{"formula": "SrAgO2", "sg": "P4/mmm, tetragonal", "xc": "r2SCAN+D4", "formation energy [eV per atom]": -1.70}
{"formula": "V2W2CN", "sg": "I-4m2, tetragonal", "xc": "DFT-LDA", "remark": "doubtful: it includes the strain energy of another functional's geometry", "formation energy [eV per atom]": -0.52}
{"formula": "CuMgBi", "sg": "C2/m, monoclinic", "xc": "PET-OMat-S (machine-learned potential)", "formation energy [eV per atom]": 0.03}
{"formula": "lanthanum disulfide (LaS2)", "sg": "Immm, orthorhombic", "xc": "r2SCAN meta-GGA", "formation energy [eV per atom]": -2.13, "experiment": "LaS2 (phase not stated): formation enthalpy = -148.3 kcal/mol, or -2.144 eV/atom (298 K)"}
{"formula": "BaPbSe2", "sg": "R-3m, rhombohedral", "xc": "DFT (PBEsol)", "formation energy [eV per atom]": -1.27}
{"formula": "SnZnS2", "sg": "R3m, rhombohedral", "xc": "rev-vdW-DF2", "formation energy [eV per atom]": -0.56}
{"formula": "TaNb3C2P2", "sg": "P3m1, trigonal", "xc": "r2SCAN meta-GGA", "formation energy [eV per atom]": -0.91}
{"formula": "Fr2AgBiCl6", "sg": "Fm-3m, cubic", "xc": "DFT (PBEsol)", "formation energy [eV per atom]": -1.37}